Simulation summary

1. Ba2ThTe4 [Cmmm]: HSE calculated minimum direct band gap 2.30 eV
2. Cs₂LiVO₄ (cesium lithium vanadium oxide) [Cmc2₁, No. 36]: GGA-PBE crystal density 4.06 g cm⁻³, atomisation energy per atom 4.88 eV per atom